Calculated properties

Calculations on an Ag-for-Si substitution (AgSi) in 4H-SiC (lowest-energy structure taken separately for each charge) with HSE06 (remark: not checked against measurements) yield an ε(+1/0) − E_VBM at ΔV/V = -1.5% (hydrostatic) of 0.399 eV, an ε(+1/0) − E_VBM at ΔV/V = +1.5% (hydrostatic) of 0.372 eV, a CTL (+1/0) referenced to the valence band edge, -2% in-plane biaxial strain on (001) of 0.406 eV, a CTL (+1/0) referenced to the valence band edge, +2% in-plane biaxial strain on (001) of 0.225 eV, a CTL (+1/0) from the valence band edge at -1% strain, [100] uniaxial loading, most favourable orientation of 0.372 eV and a CTL (+1/0) from the valence band edge at +1% strain, [100] uniaxial loading, most favourable orientation of 0.373 eV.
With RPBE//r²SCAN+rVV10, we obtain for the reaction BuSH → SBu* + H* (by S-H scission; BuSH = butanethiol) on clean C54-TiSi2(001) surface (1.57 nm² supercell) (remark: r2SCAN+rVV10 missed its lab check on barriers; the slab has a lower form) a reaction barrier from the adsorbed state of 0.32 eV and an ETS relative to the separated reactants of 0.09 eV.
With harmonic transition-state theory on r²SCAN+rVV10//rev-vdW-DF2, we obtain for the reaction CH3CHNCH3* → CH3CNCH3* + H* on Cu(111) (remark: the same calculation in rev-vdW-DF2 missed its lab check on barriers) a base-10 logarithm of the forward reaction rate constant in s⁻¹ at 200 °C of 4.8, a base-10 logarithm of the forward reaction rate constant in s⁻¹ at 300 °C of 6.2, a base-10 logarithm of the forward reaction rate constant in s⁻¹ at 400 °C of 7.2, a common logarithm of the rate constant of the back reaction in s⁻¹ per site, at 300 °C and unit coverages of 6.6 and a base-10 logarithm of the reactive sticking coefficient at 300 °C of -2.3.
With HSE06, we obtain for a defect pair of a missing N atom and a Li-for-Ga substitution (VN–LiGa) in wurtzite GaN (space group #186) (lowest-energy structure taken separately for each charge) (remark: not checked against measurements) a ΔV_rel (q = -1, EF = EV) of -2.2 Å3, an Ω_rel for q = -1 with EF at the conduction-band minimum of -8.3 Å3, a linear strain dependence of the formation energy under in-plane biaxial tension on (001), defect charge -1, Fermi level pinned at the valence band edge of 99 meV/% and a dE_f/dε (uniaxial stress ∥ [100], tensile ε > 0, q = -1, EF = E_VBM) of 34 meV/%.
With r²SCAN-D4/SMD//B3LYP-D4, we obtain for the splitting of the Ge-H bond of the SiGe model compound GeH2(SiH3)-H by the F⁻ anion in water (direct mechanism with no adduct intermediate, 3 additional explicit waters, etchant concentration 1 mol/L) (remark: this method missed its lab check; the change with temperature is unreliable; ωB97M-V's barriers for Ge and SiGe are far above those from measured etch rates) a log10 of the pseudo-first-order Eyring rate constant per bond in s⁻¹ at 80 °C and 1 mol/L etchant of -12.7.
With HSE06 on r²SCAN geometries, we obtain for an In atom (bonded to 5 O; to 6 O without the defect; 2.74 Å from the defect) at interstitial H (charge -1; as H on metal; nearest metals In at 1.7 Å, Zn at 2.7 Å, In at 2.7 Å, Zn at 3.9 Å and Ga at 3.9 Å) in InGaZnO4 (amorphous, low density, 5.53 g/cm³) (remark: such values missed their lab check, which had only other elements; a learned potential made the glass; usually not the lowest form at this charge; includes a lasting rearrangement of the glass; the sign means little, as η is near 1) a ¹¹⁵In quadrupolar coupling constant C_Q of -211 MHz.
With r²SCAN, we obtain for atomically flat, clean C40 NbSi2 (10-11) surface with Si termination (cut with its top layer 0.50 Å above the next (Nb/Si) layer, primitive surface cell) a top-layer relaxation (negative inward) of 0.8 %.
Calculations on the reaction MoF5* + H2 → MoHF4* + HF on amorphous Ta2O5 with 4.7 OH/nm², functionalized by O-H* + MoF6 → O-MoF5* + HF (1.27 nm² supercell) with r²SCAN+rVV10 (remark: not checked against measurements; one patch of a glass that a learned potential made; the precursor's own reaction is doubtful; the slab has a lower form) yield a net reaction energy with reactants and products at infinite separation of 1.07 eV.